Crystal & Space group & Case & Functional & Remark & Defect formation energy [eV] & experimental value \\
\hline
Sn$_{2}$Ge$_{7}$Si & #8 & neutral vacant Ge site (Va$_\text{Ge}$) (site 6 of 7), 30-atom cell, from the pure elements & SCAN & doubtful: it includes the strain energy of another functional's geometry & 2.85 & - \\
ThGaSi & #119 & neutral vacant Th site (Va$_\text{Th}$) (next to 4 Ga and 8 Si), 30-atom cell, from the pure elements & r²SCAN+D3(BJ) & doubtful: it includes the strain energy of another functional's geometry & 3.66 & - \\
hcp Cu & P63/mmc & neutral Cu vacancy, under +2% of biaxial strain in the (0001) plane, 36-atom cell, from the pure elements & GFN1-xTB (tight binding) & doubtful: it relaxed to a cell whose proportions differ from the given one's by over 8% & 0.06 & Cu (Fm-3m): vacancy formation energy = 1.17 eV (formation entropy assumed 1.5k, dilatometry and X-ray diffraction) \\
wurtzite InP & - & neutral native P interstitial (P$_\text{i}$), 36-atom cell, P-rich & LDA & doubtful: it includes the strain energy of another functional's geometry & 2.56 & - \\
Pb$_{2}$TiSnO$_{6}$ & #107 & neutral native Sn interstitial (Sn$_\text{i}$), 30-atom cell, from the pure elements & MACE-MPA-0 (machine-learned potential) & - & 5.43 & - \\
CsAuBr3 perovskite & I4/mmm & neutral Au vacancy (4-fold site), 30-atom cell, from the pure elements & PBE & - & 1.11 & - \\
SnZnSe$_{2}$ & #160 & neutral Sn on the Se site (Sn$_\text{Se}$) (next to 3 Sn), 28-atom cell, from the pure elements & optB86b-vdW & doubtful: it includes the strain energy of another functional's geometry & 1.37 & - \\
RbKMg2F6 & P4/mmm & neutral F vacancy (site 1 of 3), 30-atom cell, from the pure elements & LDA & doubtful: it includes the strain energy of another functional's geometry & 7.14 & - \\
LiBC & #194 & neutral B on the C site (B$_\text{C}$), 54-atom cell, from the pure elements & PBE & - & 2.13 & - \\
Y$_{4}$InAlN$_{6}$ & #156 & neutral In on the Y site (In$_\text{Y}$) (site 4 of 4), 36-atom cell, from the pure elements & LDA & doubtful: it includes the strain energy of another functional's geometry & 4.18 & - \\
In$_{4}$GaAlN$_{6}$ & #156 & neutral vacant N site (Va$_\text{N}$) (site 4 of 6), 36-atom cell, from the pure elements & WC & doubtful: it includes the strain energy of another functional's geometry & 1.95 & - \\
ZrTi$_{3}$Te$_{4}$P$_{2}$ & - & neutral vacant Ti site (Va$_\text{Ti}$) (site 2 of 3) in a sheet, 20-atom cell, from the pure elements & LDA & doubtful: it includes the strain energy of another functional's geometry & 3.89 & - \\